DFT results

Calculations on an In atom (neighbours O at 2.09, 2.17, 2.18, 2.22 and 2.23 Å; H at 1.94 Å; nearest metal Ga at 3.09 Å; 1.94 Å from the defect) at an O vacancy holding two H (charge +2; as one H on metal and a hydroxyl; the missing O was bonded to 4 In; nearest metals In at 2.1 Å, In at 2.2 Å, In at 2.5 Å, In at 2.6 Å and Ga at 3.6 Å) in amorphous In-Ga mixed oxide with a molar In-to-Ga ratio of 2:1 with HSE06 ΔSCF on r2SCAN geometries (remark: not checked against measurements; a learned potential made the glass; without the cell's charged background, about 0.2 eV higher per unit of positive charge) yield an indium 3d core-level binding energy minus its mean value in the film without defects of -0.11 eV. With r2SCAN ΔSCF, we obtain for an In atom (neighbours O at 2.03, 2.06, 2.09 and 2.10 Å; nearest metal Zn at 2.94 Å; 3.07 Å from the defect) at interstitial H (charge +1; as a hydroxyl; nearest metals In at 2.6 Å, In at 2.7 Å, In at 3.0 Å, In at 3.1 Å and In at 3.1 Å) in amorphous In-Zn mixed oxide with a molar In-to-Zn ratio of 2:1 (remark: not checked against measurements; a learned potential made the glass; includes a lasting rearrangement of the glass; without the cell's charged background, about 0.2 eV higher per unit of positive charge) an indium 3d core-level binding energy minus its mean value in the film without defects of -0.04 eV. With HSE06 ΔSCF on r2SCAN geometries, we obtain for an In atom (neighbours O at 2.07, 2.11, 2.20, 2.23 and 2.36 Å; H at 1.79 Å; nearest metal Ga at 2.92 Å; 1.79 Å from the defect) at interstitial H (charge -1; as H on metal; nearest metals In at 1.8 Å, Ga at 2.0 Å, Zn at 2.0 Å, Ga at 2.8 Å and Ga at 3.1 Å) in amorphous InGaZnO_x (In/Ga/Zn molar ratio 3/2/1) (remark: not checked against measurements; a learned potential made the glass; usually not the lowest form at this charge; without the cell's charged background, about 0.2 eV higher per unit of positive charge) an indium 3d core-level binding energy minus its mean value in the film without defects of 0.04 eV. Calculations on an In atom (bonded to 5 O at 2.04 to 2.34 Å; 2.2 Å from the defect's centre; 3.1 Å into the amorphous In3GaZn2O8 from the interface) at an O vacancy (charge +2; 4.0 Å into the amorphous In3GaZn2O8 from the interface) in a stack of amorphous In3GaZn2O8 with an amorphous HfO2 overlayer with PBEsol ΔSCF on HSE06 geometries (remark: atoms' shifts narrowly missed their lab check; one small model of the interface; atoms move off their sites; the defect has rebonded away from its first site) yield an In 3d binding energy shift with respect to the same atom without the defect of 0.43 eV, an initial-state component of the In 3d CLS vs. the same atom in the defect-free cell of 0.43 eV and a final-state contribution to the In 3d core-level shift relative to the same atom without the defect of 0.00 eV. Calculations on an In atom (bonded to 4 O at 2.05 to 2.14 Å and 1 Cl at 2.55 Å; bonded to the added Cl; 1.4 Å into the amorphous InGaZnO4 from the interface) at an O vacancy with added Cl (charge +1; 0.4 Å into the amorphous SiO2 from the interface) in a stack of atomistic model 2 of the all-amorphous SiO2-on-InGaZnO4 stack with PBEsol ΔSCF on HSE06 geometries (remark: atoms' shifts narrowly missed their lab check; one small model of the interface; includes a wider rearrangement of the stack) yield an In 3d chemical shift from the average binding energy in the bulk-like region of the amorphous InGaZnO4 in the absence of the defect of 0.73 eV, an initial-state contribution to the In 3d core-level shift relative to the mean line position inside defect-free amorphous InGaZnO4 of 0.63 eV and a final-state relaxation component of the indium 3d photoemission shift from the average line inside the amorphous InGaZnO4 before the defect is introduced of 0.10 eV. With LAK ΔSCF on r2SCAN geometries, we obtain for an In atom (with a share of the trapped electrons; neighbours O at 2.08, 2.11 and 2.14 Å; nearest metal In at 2.76 Å; 1.56 Å from the defect) at an O vacancy with one H 3.6 Å away (charge -1; as H on metal; the missing O was bonded to 2 In and 1 Zn; the metals nearest to the vacant site are In at 1.6 Å, In at 2.1 Å, In at 2.2 Å, Zn at 2.6 Å and Zn at 3.1 Å) in amorphous InGaZnO_x (In/Ga/Zn molar ratio 3/1/1) (remark: not checked against measurements; a learned potential made the glass; it may ionize in a larger cell; metals trap two of the electrons, and in HSE06 such forms are almost never as stable as charge +1; without the cell's charged background, about 0.2 eV higher per unit of positive charge) an indium 3d core-level binding energy minus its mean value in the film without defects of -0.66 eV. Calculations on an In atom (neighbours O at 2.14, 2.14, 2.16, 2.18 and 2.34 Å; H at 2.04 Å; nearest metal In at 3.14 Å; 2.04 Å from the defect) at an O vacancy holding one H (charge +1; as H on metal; the missing O was bonded to 4 In; nearest metals In at 2.2 Å, In at 2.3 Å, In at 2.3 Å, In at 2.6 Å and In at 3.9 Å) in amorphous In2O3 with HSE06 ΔSCF on r2SCAN geometries (remark: not checked against measurements; a learned potential made the glass; without the cell's charged background, about 0.2 eV higher per unit of positive charge) yield an indium 3d core-level binding energy minus its mean value in the film without defects of 0.08 eV.